{"formula": "hydrogen-terminated silicon (100) in the 2×1 reconstruction (one H at each end of every dimer)", "case": "one impact of a neutral 25 eV Ar atom, incident along the normal, aimed at a point 0.1 Å from the middle of the widest gap between the top atoms, on a line that passes 1.91 Å from Si 1.2 Å below the top and 0.15 Å from Si 2.5 Å below the top, slab at 0 K", "xc": "r2SCAN molecular dynamics", "remark": "the slab is thin for this impact; one trajectory, not a mean", "final kinetic energy of the remaining atoms after 551 fs [eV]": 2.87, "potential energy change at the end of the simulation (551 fs) [eV]": 10.46, "dissipated energy E_diss from damping that mimics the surrounding solid (end of run, 551 fs) [eV]": 11.41}